At the transition-state theory on r²SCAN+rVV10 (no better than guessing on published processes) level, the initial uptake of MoCl5 after the inhibitor benzotriazole (100 Pa; a full layer wherever it stays) on adsorbate-free TiN(100) paired with non-crystalline SiO2 bearing 4.1 OH per square nanometre (precursor partial pressure 10 Pa) (remark: this method missed its lab check on sticking probabilities; first steps on ideal surfaces, not a film's selectivity; one patch of a glass that a learned potential made; the slab has a lower form; this approach missed its lab check on selectivity; uptake on SiO2 may be too low; uptake on TiN(100) may be too low) shows a base-10 logarithm of the TiN(100)-to-SiO2 uptake rate ratio at 250 °C of -35.0 and a base-10 logarithm of the TiN(100)-to-SiO2 uptake rate ratio at 400 °C of -27.5.